Relaxed structures from a DFT study of dicobalt hexacarbonyl tert-butylacetylene adsorbed on α-quartz SiO2(0001) with 9.7 geminal silanols per nm²

They can include metastable forms and reference structures, such as a clean host or a free molecule. Learned potentials proposed many of the starting structures, and made any amorphous part.

A slab (C12Co2H38O90Si35), relaxed in r2SCAN+rVV10 with the first 56 atoms held:
177
Lattice="12.8783 0 0 -6.4392 11.153 0 0 0 33" pbc="T T F"
O 4.898 0.035 5
H 0.004 0.703 5.009
O 0.299 1.628 5
H 8.283 2.296 5.009
O 8.578 3.221 5
H 3.683 3.89 5.009
O 3.978 4.815 5
H -0.916 5.483 5.009
O -0.621 6.408 5
H 7.363 7.076 5.009
O 7.658 8.001 5
H 2.764 8.669 5.009
O 3.058 9.595 5
H -1.836 10.263 5.009
H 6.634 0.006 5.192
H 2.035 1.599 5.192
H 10.314 3.192 5.192
H 5.714 4.786 5.192
H 1.115 6.379 5.192
H -3.485 7.972 5.192
H 4.794 9.565 5.192
O 7.541 0.274 5.441
O 2.942 1.867 5.441
O -1.658 3.46 5.441
O 6.621 5.053 5.441
O 2.022 6.647 5.441
O -2.578 8.24 5.441
O 5.701 9.833 5.441
Si 4.106 0.968 6.098
Si -0.493 2.562 6.098
Si 7.786 4.155 6.098
Si 3.187 5.748 6.098
Si -1.413 7.341 6.098
Si 6.866 8.935 6.098
Si 2.267 10.528 6.098
O 9.677 0.513 6.697
O 5.077 2.107 6.697
O 0.478 3.7 6.697
O 8.757 5.293 6.697
O 4.157 6.887 6.697
O -0.442 8.48 6.697
O -5.042 10.073 6.697
O -0.869 1.538 7.291
O 7.41 3.131 7.291
O 2.81 4.724 7.291
O -1.789 6.317 7.291
O 6.49 7.911 7.291
O 1.891 9.504 7.291
O -2.709 11.097 7.291
Si 10.744 0.739 7.89
Si 6.144 2.333 7.89
Si 1.545 3.926 7.89
Si -3.054 5.519 7.89
Si 5.224 7.113 7.89
Si 0.625 8.706 7.89
Si -3.974 10.299 7.89
O 6.613 0.914 8.491
O 2.017 2.506 8.484
O 10.3 4.098 8.477
O 5.696 5.694 8.486
O 1.097 7.284 8.48
O -3.502 8.88 8.489
O 4.775 10.472 8.485
O 10.065 1.573 9.095
O 5.466 3.172 9.094
O 0.871 4.761 9.098
O 9.148 6.352 9.097
O 4.544 7.948 9.095
O -0.048 9.538 9.098
O -4.657 11.135 9.093
Si 1.747 1.476 9.698
Si 10.027 3.07 9.693
Si 5.43 4.665 9.702
Si 0.833 6.257 9.699
Si -3.769 7.846 9.701
Si 4.506 9.442 9.7
Si -0.091 11.031 9.702
O 4.888 0.064 10.37
O 0.3 1.691 10.384
O 8.575 3.286 10.365
O 3.983 4.876 10.389
O -0.618 6.462 10.379
O 7.656 8.05 10.377
O 3.058 9.654 10.383
O 7.489 0.117 10.824
O 2.896 1.707 10.812
O -1.712 3.309 10.813
O 6.576 4.906 10.817
O 1.981 6.504 10.811
O -2.627 8.081 10.821
O 5.653 9.679 10.814
Si 4.192 1.02 11.472
Si -0.414 2.637 11.485
Si 7.876 4.226 11.48
Si 3.274 5.825 11.491
Si -1.326 7.402 11.488
Si 6.949 8.997 11.481
Si 2.35 10.594 11.494
O 9.857 0.536 12.002
O 5.285 2.101 11.953
O 0.642 3.748 11.983
O 8.945 5.317 11.993
O 4.342 6.918 12.003
O -0.258 8.499 11.991
O -4.854 10.095 11.971
O 3.739 0.209 12.799
O -0.863 1.812 12.801
O 7.43 3.386 12.787
O 2.807 5.004 12.801
O -1.775 6.578 12.804
O 6.504 8.183 12.803
O 1.897 9.765 12.806
Si 10.772 0.901 13.293
Si 6.171 2.488 13.254
Si 1.562 4.089 13.276
Si -3.027 5.675 13.291
Si 5.257 7.274 13.296
Si 0.644 8.864 13.29
Si -3.956 10.453 13.27
O 2.316 2.818 13.938
O 6.898 1.252 14.006
O -2.294 4.426 14.009
O 6.005 6.024 13.998
O 1.371 7.619 14.021
O -3.222 9.207 13.997
O 5.086 10.807 13.998
H 1.895 1.957 14.134
H 6.497 0.375 14.173
H 4.256 3.206 14.171
O 5.21 3.396 14.212
H 10.174 3.56 14.204
H 5.581 5.17 14.211
H 0.964 6.753 14.216
H -3.623 8.33 14.171
H -1.25 9.576 14.243
H 4.677 9.942 14.201
H 0.604 0.015 14.281
O 1.561 0.202 14.275
H 8.892 1.594 14.299
O 9.845 1.793 14.304
H -0.305 4.752 14.32
O 0.648 4.954 14.319
H 7.981 6.372 14.317
O 8.931 6.587 14.291
H 3.396 7.967 14.341
O 4.344 8.179 14.307
O -0.297 9.774 14.275
H 4.193 0.968 15.334
O 3.654 4.98 16.257
C 4.21 1.143 16.399
H -2.13 9.254 16.462
O 0.564 2.037 16.599
O 6.954 3.989 16.577
H -4.498 10.217 16.655
C 3.525 3.972 16.784
O 1.239 10.931 16.859
C 1.633 2.149 16.993
C 6.401 3.077 16.988
C 6.841 0.485 17.187
C -2.044 9.268 17.55
C 3.968 0.538 17.572
Co 3.273 2.385 17.556
Co 5.603 1.629 17.66
C -4.379 10.14 17.737
H -0.995 9.402 17.816
H -2.372 8.3 17.933
H -4.685 9.14 18.052
C -2.918 10.381 18.149
H -5.043 10.864 18.213
C 2.999 2.697 19.291
C 5.868 1.735 19.421
C -2.804 10.361 19.672
H -1.765 10.462 19.988
H 3.057 0.017 20.122
H -3.186 9.415 20.061
O 2.822 2.894 20.402
O 6.037 1.807 20.548

A slab (C12Co2H38O90Si35), relaxed in r2SCAN+rVV10 with the first 56 atoms held:
177
Lattice="12.8783 0 0 -6.4392 11.153 0 0 0 33" pbc="T T F"
O 4.898 0.035 5
H 0.004 0.703 5.009
O 0.299 1.628 5
H 8.283 2.296 5.009
O 8.578 3.221 5
H 3.683 3.89 5.009
O 3.978 4.815 5
H -0.916 5.483 5.009
O -0.621 6.408 5
H 7.363 7.076 5.009
O 7.658 8.001 5
H 2.764 8.669 5.009
O 3.058 9.595 5
H -1.836 10.263 5.009
H 6.634 0.006 5.192
H 2.035 1.599 5.192
H 10.314 3.192 5.192
H 5.714 4.786 5.192
H 1.115 6.379 5.192
H -3.485 7.972 5.192
H 4.794 9.565 5.192
O 7.541 0.274 5.441
O 2.942 1.867 5.441
O -1.658 3.46 5.441
O 6.621 5.053 5.441
O 2.022 6.647 5.441
O -2.578 8.24 5.441
O 5.701 9.833 5.441
Si 4.106 0.968 6.098
Si -0.493 2.562 6.098
Si 7.786 4.155 6.098
Si 3.187 5.748 6.098
Si -1.413 7.341 6.098
Si 6.866 8.935 6.098
Si 2.267 10.528 6.098
O 9.677 0.513 6.697
O 5.077 2.107 6.697
O 0.478 3.7 6.697
O 8.757 5.293 6.697
O 4.157 6.887 6.697
O -0.442 8.48 6.697
O -5.042 10.073 6.697
O -0.869 1.538 7.291
O 7.41 3.131 7.291
O 2.81 4.724 7.291
O -1.789 6.317 7.291
O 6.49 7.911 7.291
O 1.891 9.504 7.291
O -2.709 11.097 7.291
Si 10.744 0.739 7.89
Si 6.144 2.333 7.89
Si 1.545 3.926 7.89
Si -3.054 5.519 7.89
Si 5.224 7.113 7.89
Si 0.625 8.706 7.89
Si -3.974 10.299 7.89
O 6.614 0.912 8.485
O 2.014 2.507 8.491
O 10.296 4.098 8.484
O 5.7 5.691 8.478
O 1.097 7.287 8.487
O -3.503 8.877 8.48
O 4.777 10.473 8.489
O 10.061 1.575 9.093
O 5.465 3.167 9.095
O 0.867 4.765 9.094
O 9.151 6.354 9.098
O 4.548 7.946 9.097
O -0.056 9.541 9.095
O -4.647 11.131 9.098
Si 1.749 1.471 9.702
Si 10.026 3.068 9.698
Si 5.427 4.664 9.694
Si 0.831 6.257 9.703
Si -3.766 7.85 9.699
Si 4.51 9.44 9.701
Si -0.095 11.035 9.7
O 4.897 0.093 10.384
O 0.289 1.658 10.37
O 8.58 3.284 10.384
O 3.976 4.879 10.367
O -0.616 6.468 10.389
O 7.662 8.055 10.38
O 3.056 9.644 10.377
O 7.492 0.12 10.813
O 2.889 1.711 10.824
O -1.703 3.301 10.812
O 6.568 4.903 10.813
O 1.977 6.498 10.818
O -2.617 8.098 10.81
O 5.653 9.674 10.82
Si 4.189 1.034 11.494
Si -0.406 2.614 11.473
Si 7.865 4.231 11.485
Si 3.276 5.819 11.482
Si -1.325 7.419 11.49
Si 6.953 8.995 11.488
Si 2.349 10.591 11.48
O 9.862 0.539 11.968
O 5.257 2.13 12.002
O 0.686 3.694 11.954
O 8.922 5.342 11.984
O 4.345 6.91 11.994
O -0.256 8.511 12.002
O -4.858 10.093 11.99
O 3.736 0.207 12.807
O -0.86 1.802 12.799
O 7.416 3.406 12.801
O 2.83 4.979 12.788
O -1.793 6.599 12.801
O 6.503 8.172 12.804
O 1.905 9.777 12.803
Si 10.761 0.893 13.267
Si 6.172 2.494 13.293
Si 1.571 4.081 13.256
Si -3.037 5.683 13.275
Si 5.252 7.268 13.291
Si 0.659 8.868 13.296
Si -3.956 10.458 13.29
O -2.281 4.411 13.935
O 6.926 1.248 13.997
O 2.296 2.845 14.01
O 5.987 6.019 14.008
O 1.407 7.618 13.998
O -3.229 9.213 14.021
O 5.055 10.798 13.991
H 10.175 3.551 14.133
H 0.588 0.016 14.244
H 6.517 0.382 14.2
H 1.895 1.968 14.174
H -0.344 4.799 14.176
O 0.611 4.991 14.212
H 5.576 5.154 14.205
H 0.983 6.764 14.211
H -3.636 8.347 14.216
H 4.653 9.922 14.167
O 1.541 0.216 14.274
H 8.882 1.608 14.277
O 9.839 1.794 14.274
H 4.293 3.187 14.299
O 5.246 3.386 14.304
H 7.975 6.343 14.323
O 8.928 6.545 14.32
H 3.381 7.963 14.317
O 4.331 8.178 14.293
H -1.203 9.56 14.341
O -0.254 9.773 14.306
H -0.434 2.554 15.322
O -0.934 6.569 16.269
C -0.42 2.724 16.388
H 6.051 10.833 16.424
H 10.142 0.687 16.644
O 8.822 3.655 16.574
O 2.366 5.525 16.581
C -1.075 5.559 16.788
O 3.034 1.312 16.881
C 9.89 3.755 16.975
C 1.795 4.623 16.991
C 2.2 2.028 17.198
Co -1.349 3.971 17.549
C 6.149 10.84 17.511
C -0.677 2.115 17.556
C 10.269 0.597 17.724
Co 0.971 3.187 17.658
H -5.676 10.955 17.767
H 5.81 9.874 17.892
H 3.509 10.752 18.031
C 11.737 0.809 18.126
H 9.621 1.327 18.212
C -1.629 4.274 19.284
C 1.228 3.288 19.421
C 11.863 0.774 19.647
H 0.028 0.85 19.956
H 5.024 10.987 20.033
H 11.308 1.593 20.109
O -1.811 4.466 20.395
O 1.39 3.357 20.55
